First-principles data

Task: estimate the hybrid DFT (HSE06) result for Sr2PtTiO6 (I4/m).
Answer: calculated minimum vertical gap between the valence and conduction bands 2.59 eV

Q: What does hybrid DFT (HSE06) give for orthorhombic K4BaV2S8 (Ibam)?
A: The calculated minimum vertical gap between the valence and conduction bands is 2.53 eV.

Task: estimate the hybrid DFT (HSE06) result for BiIrTe (P213).
Answer: calculated minimum vertical gap between the valence and conduction bands 1.24 eV

Q: What does hybrid DFT (HSE06) give for tetragonal Bi3O2SCl3 (P4mm)?
A: The calculated minimum vertical gap between the valence and conduction bands is 1.52 eV.

Q: What does hybrid DFT (HSE06) give for trigonal Ba3SeS2 (P-3m1)?
A: The calculated minimum vertical gap between the valence and conduction bands is 3.15 eV.

Q: What does hybrid DFT (HSE06) give for tetragonal Th2O2SeS (P4mm)?
A: The calculated minimum vertical gap between the valence and conduction bands is 1.82 eV.

Q: What does hybrid DFT (HSE06) give for orthorhombic LiAcTi2O6 (Pmm2)?
A: The calculated minimum vertical gap between the valence and conduction bands is 3.80 eV.

Q: What does hybrid DFT (HSE06) give for monoclinic LaBiO2Br2 (P2_1/m)?
A: The calculated minimum vertical gap between the valence and conduction bands is 4.64 eV.

Task: estimate the hybrid DFT (HSE06) result for CaPb3Br8 (P-43m).
Answer: calculated minimum vertical gap between the valence and conduction bands 3.75 eV

Q: What does hybrid DFT (HSE06) give for tetragonal Tl2BaSnTe4 (I-42m)?
A: The calculated minimum vertical gap between the valence and conduction bands is 1.00 eV.

Q: What does hybrid DFT (HSE06) give for double perovskite LiBa2ReO6?
A: The calculated minimum vertical gap between the valence and conduction bands is 3.30 eV.

Q: What does DFT (r2SCAN) give for Sr2Re3O12I (P-1) (no spin)?
A: The calculated minimum vertical gap between the valence and conduction bands is 2.63 eV.

Q: What does hybrid DFT (HSE06) give for SnGeS2 (Pmn21)?
A: The calculated minimum vertical gap between the valence and conduction bands is 1.63 eV.

Task: estimate the hybrid DFT (HSE06) result for monoclinic LiInCl4 (P2/c).
Answer: calculated minimum vertical gap between the valence and conduction bands 4.43 eV

Q: What does DFT (r2SCAN) give for tetragonal Sr2MoO5 (P4mm)?
A: The calculated minimum vertical gap between the valence and conduction bands is 3.16 eV.

Q: What does hybrid DFT (HSE06) give for Ag2TaNbO6 (R3)?
A: The calculated minimum vertical gap between the valence and conduction bands is 3.49 eV.